Calculated properties

Calculations on monoclinic C₈H₁₀N₄OS₂ [P2₁] with r2SCAN+rVV10 yield a n(N 2p) per atom summed over filled states of 3.2, a VBM-referenced center of mass of the occupied N 2p partial DOS of -5.50 eV, a n(S 3p) per atom summed over filled states of 4.1 and a VBM-referenced center of mass of the occupied S 3p partial DOS of -2.37 eV. Calculations on CuFeCr4Se4S4 [F-43m] with r2SCAN yield a n(Se 4p) per atom summed over filled states of 4.7, a VBM-referenced center of mass of the occupied Se 4p partial DOS of -3.32 eV, a n(S 3p) per atom summed over filled states of 4.7 and a VBM-referenced center of mass of the occupied S 3p partial DOS of -3.52 eV. With r2SCAN+rVV10, we obtain for Ac3NCl6 [P-1] a n(Cl 3p) per atom summed over filled states of 5.3 and a VBM-referenced center of mass of the occupied Cl 3p partial DOS of -2.77 eV. Calculations on monoclinic intermetallic Co₂Rh₂IrPt₂ [C2/m] with r2SCAN yield a n(Pt 5d) per atom summed over filled states of 8.9 and a DOS-weighted average of E − EF over occupied Pt 5d states of -3.86 eV. Calculations on rhombohedral intermetallic CaAg₄ZnGa₂ [R3̄m] with r2SCAN yield a n(Ag 4d) per atom summed over filled states of 9.8, a DOS-weighted average of E − EF over occupied Ag 4d states of -5.29 eV, a n(Zn 3d) per atom summed over filled states of 10, a DOS-weighted average of E − EF over occupied Zn 3d states of -7.88 eV, a n(Ga 4s) per atom summed over filled states of 1.5 and a DOS-weighted average of E − EF over occupied Ga 4s states of -6.32 eV. With r2SCAN+rVV10, we obtain for monoclinic lead gallium bromide (PbGa₂Br₈) [C2/m] a n(Br 4p) per atom summed over filled states of 5.3 and a VBM-referenced center of mass of the occupied Br 4p partial DOS of -1.52 eV. With r2SCAN, we obtain for DyNiAl4 [Cmcm] a n(Dy 5d) per atom summed over filled states of 2.5, a DOS-weighted average of E − EF over occupied Dy 5d states of -2.58 eV, a n(Ni 3d) per atom summed over filled states of 8.9, a DOS-weighted average of E − EF over occupied Ni 3d states of -2.62 eV, a n(Al 3p) per atom summed over filled states of 2.2 and a DOS-weighted average of E − EF over occupied Al 3p states of -3.54 eV. Calculations on orthorhombic C₅H₄N₂O₂ [Pnma] with r2SCAN+rVV10 yield a n(C 2p) per atom summed over filled states of 2.5, a VBM-referenced center of mass of the occupied C 2p partial DOS of -5.28 eV, a n(H 1s) per atom summed over filled states of 0.6, a VBM-referenced center of mass of the occupied H 1s partial DOS of -6.05 eV, a n(O 2p) per atom summed over filled states of 4.7 and a VBM-referenced center of mass of the occupied O 2p partial DOS of -3.47 eV. Calculations on K2Te2O5 [P21/c] with r2SCAN yield a n(O 2p) per atom summed over filled states of 5.0 and a VBM-referenced center of mass of the occupied O 2p partial DOS of -2.17 eV. Calculations on NaMgMnBr5 [C2/c] with r2SCAN+U+rVV10 yield a n(Mn 3d) per atom summed over filled states of 5.2, a VBM-referenced center of mass of the occupied Mn 3d partial DOS of -2.87 eV, a n(Br 4p) per atom summed over filled states of 5.7 and a VBM-referenced center of mass of the occupied Br 4p partial DOS of -1.62 eV. With r2SCAN, we obtain for tetragonal Sc₄Sb₂O [I4/mmm] a n(Sc 3d) per atom summed over filled states of 1.9, a DOS-weighted average of E − EF over occupied Sc 3d states of -2.31 eV, a n(Sb 5s) per atom summed over filled states of 1.5, a DOS-weighted average of E − EF over occupied Sb 5s states of -10.39 eV, a n(Sb 5p) per atom summed over filled states of 4.0 and a DOS-weighted average of E − EF over occupied Sb 5p states of -3.57 eV. Calculations on LiTlIBr [P63mc] with r2SCAN+rVV10 yield a n(Tl 6s) per atom summed over filled states of 1.9, a VBM-referenced center of mass of the occupied Tl 6s partial DOS of -3.63 eV, a n(Tl 6p) per atom summed over filled states of 0.9, a n(I 5p) per atom summed over filled states of 5.5, a VBM-referenced center of mass of the occupied I 5p partial DOS of -1.50 eV and a n(Br 4p) per atom summed over filled states of 5.5. With r2SCAN, we obtain for ErHSe [P-6m2] a n(Er 5d) per atom summed over filled states of 2.0, a n(H 1s) per atom summed over filled states of 1.2, a VBM-referenced center of mass of the occupied H 1s partial DOS of -3.52 eV, a n(Se 4p) per atom summed over filled states of 4.6 and a VBM-referenced center of mass of the occupied Se 4p partial DOS of -2.71 eV. With r2SCAN, we obtain for rhombohedral silver scandium tin selenide (Ag₃Sc₃SnSe₈) [R3̄m] a n(Se 4p) per atom summed over filled states of 4.8 and a DOS-weighted average of E − EF over occupied Se 4p states of -2.62 eV. Calculations on orthorhombic AgB₃O₅ [Pna2₁] with r2SCAN yield a n(Ag 4d) per atom summed over filled states of 9.9, a VBM-referenced center of mass of the occupied Ag 4d partial DOS of -1.51 eV, a n(B 2p) per atom summed over filled states of 1.1, a VBM-referenced center of mass of the occupied B 2p partial DOS of -6.25 eV, a n(O 2p) per atom summed over filled states of 4.9 and a VBM-referenced center of mass of the occupied O 2p partial DOS of -4.34 eV. Calculations on cubic magnesium nickel oxide (Mg₃₁NiO₃₂) [Pm3̄m] with r2SCAN+U yield a n(Ni 3d) per atom summed over filled states of 8.2, a VBM-referenced center of mass of the occupied Ni 3d partial DOS of -2.42 eV, a n(O 2p) per atom summed over filled states of 5.5 and a VBM-referenced center of mass of the occupied O 2p partial DOS of -2.20 eV. With r2SCAN+rVV10, we obtain for Ba2BiGeS5 [Cmc21] a n(Ba 5p) per atom summed over filled states of 6.0, a DOS-weighted average of E − EF over occupied Ba 5p states of -13.55 eV, a n(Bi 6s) per atom summed over filled states of 2.0, a DOS-weighted average of E − EF over occupied Bi 6s states of -11.37 eV, a n(Bi 6p) per atom summed over filled states of 2.2 and a n(Ge 4s) per atom summed over filled states of 1.5. With r2SCAN, we obtain for TeSe2O6 [P21/c] a n(Te 5s) per atom summed over filled states of 1.7, a VBM-referenced center of mass of the occupied Te 5s partial DOS of -9.29 eV, a n(Te 5p) per atom summed over filled states of 1.6, a VBM-referenced center of mass of the occupied Te 5p partial DOS of -6.36 eV, a n(Se 4p) per atom summed over filled states of 2.1 and a VBM-referenced center of mass of the occupied Se 4p partial DOS of -5.93 eV. Calculations on tetragonal palladium gallium arsenide (Pd₇GaAs₂) [I4/mmm] with r2SCAN yield a n(Pd 4d) per atom summed over filled states of 9.2, a DOS-weighted average of E − EF over occupied Pd 4d states of -3.26 eV, a n(Ga 4s) per atom summed over filled states of 1.2, a DOS-weighted average of E − EF over occupied Ga 4s states of -6.77 eV, a n(Ga 4p) per atom summed over filled states of 2.0 and a DOS-weighted average of E − EF over occupied Ga 4p states of -3.93 eV. Calculations on half-Heusler MgCuSb with r2SCAN yield a n(Cu 3d) per atom summed over filled states of 9.8, a DOS-weighted average of E − EF over occupied Cu 3d states of -4.06 eV, a n(Sb 5s) per atom summed over filled states of 1.8, a DOS-weighted average of E − EF over occupied Sb 5s states of -10.25 eV, a n(Sb 5p) per atom summed over filled states of 4.5 and a DOS-weighted average of E − EF over occupied Sb 5p states of -3.70 eV. With r2SCAN, we obtain for monoclinic Y(SeO₄)Cl [C2/m] a n(Y 4d) per atom summed over filled states of 1.1, a VBM-referenced center of mass of the occupied Y 4d partial DOS of -3.66 eV, a n(Se 4p) per atom summed over filled states of 1.4, a VBM-referenced center of mass of the occupied Se 4p partial DOS of -6.70 eV, a n(Cl 3p) per atom summed over filled states of 5.5 and a VBM-referenced center of mass of the occupied Cl 3p partial DOS of -1.15 eV. With r2SCAN, we obtain for Ag5ZnGa2 [Pbam] a n(Ga 4p) per atom summed over filled states of 2.7 and a DOS-weighted average of E − EF over occupied Ga 4p states of -3.43 eV. With r2SCAN+rVV10, we obtain for orthorhombic yttrium gold tin selenide (YAuSnSe₃) [Pnma] a n(Se 4p) per atom summed over filled states of 4.6 and a VBM-referenced center of mass of the occupied Se 4p partial DOS of -3.42 eV. Calculations on trigonal intermetallic CaY [P3̄m1] with r2SCAN yield a n(Y 4d) per atom summed over filled states of 2.1 and a DOS-weighted average of E − EF over occupied Y 4d states of -0.88 eV. Calculations on orthorhombic intermetallic CaMg₄Zn [Pmma] with r2SCAN yield a n(Zn 3d) per atom summed over filled states of 10 and a DOS-weighted average of E − EF over occupied Zn 3d states of -7.52 eV. With r2SCAN, we obtain for orthorhombic barium magnesium germanide (Ba₃Mg₄Ge₄) [Immm] a n(Ba 5p) per atom summed over filled states of 6.0, a DOS-weighted average of E − EF over occupied Ba 5p states of -13.77 eV, a n(Ge 4s) per atom summed over filled states of 1.7, a DOS-weighted average of E − EF over occupied Ge 4s states of -8.18 eV, a n(Ge 4p) per atom summed over filled states of 4.2 and a DOS-weighted average of E − EF over occupied Ge 4p states of -1.98 eV. With r2SCAN, we obtain for monoclinic AgPS₂ [C2/c] a n(Ag 4d) per atom summed over filled states of 9.8, a VBM-referenced center of mass of the occupied Ag 4d partial DOS of -3.27 eV, a n(P 3p) per atom summed over filled states of 2.9, a n(S 3p) per atom summed over filled states of 4.5 and a VBM-referenced center of mass of the occupied S 3p partial DOS of -3.45 eV. With r2SCAN, we obtain for hexagonal intermetallic MgAuZn [P6₃/mmc] a n(Au 5d) per atom summed over filled states of 9.8, a DOS-weighted average of E − EF over occupied Au 5d states of -5.13 eV, a n(Zn 3d) per atom summed over filled states of 10 and a DOS-weighted average of E − EF over occupied Zn 3d states of -7.68 eV. Calculations on orthorhombic sodium neptunium oxide (Na₃NpO₄) [Fmmm] with r2SCAN+U yield a n(Np 6d) per atom summed over filled states of 1.7, a VBM-referenced center of mass of the occupied Np 6d partial DOS of -3.80 eV, a n(Np 5f) per atom summed over filled states of 3.7, a VBM-referenced center of mass of the occupied Np 5f partial DOS of -1.57 eV, a n(O 2p) per atom summed over filled states of 4.8 and a VBM-referenced center of mass of the occupied O 2p partial DOS of -2.86 eV. With r2SCAN+rVV10, we obtain for triclinic C₃₀H₃₆B₂O₄ [P1̄] a n(O 2p) per atom summed over filled states of 4.6 and a VBM-referenced center of mass of the occupied O 2p partial DOS of -5.29 eV. With r2SCAN, we obtain for tetragonal calcium manganese palladium arsenide (Ca₂MnPd₃As₄) [P4̄m2] a n(As 4p) per atom summed over filled states of 3.9 and a DOS-weighted average of E − EF over occupied As 4p states of -3.69 eV. With r2SCAN+rVV10, we obtain for MnTa2Te6 [C2/m] a n(Mn 3d) per atom summed over filled states of 5.5, a DOS-weighted average of E − EF over occupied Mn 3d states of -3.34 eV, a n(Ta 5d) per atom summed over filled states of 4.1, a DOS-weighted average of E − EF over occupied Ta 5d states of -2.40 eV, a n(Te 5s) per atom summed over filled states of 1.8 and a DOS-weighted average of E − EF over occupied Te 5s states of -11.35 eV.